compound, symmetry, method, lattice constant a [Å], lattice constant c [Å]
Hf2Zr2TaS10, P-3m1, r2SCAN+D3(BJ), 3.593, 29.33